{"compound": "LaYNi2Ge4(1 1 0) slab", "space_group": "Amm2", "system": "d_slab = 5.9 Å", "method": "r²SCAN+rVV10", "DOS within ~0.2 eV of E_F [states/eV per atom]": 0.452}
{"compound": "Sc2S(1 0 0) slab", "space_group": "P4/nmm", "system": "d_slab = 10.8 Å", "method": "r²SCAN", "DOS within ~0.2 eV of E_F [states/eV per atom]": 0.756}
{"compound": "SrCaInN(0 0 1) slab", "space_group": "Cmcm", "system": "d_slab = 7.4 Å", "method": "r²SCAN+SOC", "DOS within ~0.2 eV of E_F [states/eV per atom]": 0.455}
{"compound": "SrNiSi2", "space_group": "R3m", "method": "HSE03", "DOS within ~0.2 eV of E_F [states/eV per atom]": 0.268, "mean Fermi velocity ⟨v_F⟩ [10⁵ m/s]": 5.403}